First-principles data

| compound | symmetry | case | functional | remark | hole conductivity effective mass (directional harmonic mean) [m_0] |
|---|---|---|---|---|---|
| C13H10N4O5 | C2 | at 1.5 GPa | r²SCAN+D3(BJ)-ATM | doubtful | 2.805 |
| Ga$_{3}$SbSe$_{2}$Te$_{4}$ | Pm | - | rSCAN | - | 0.375 |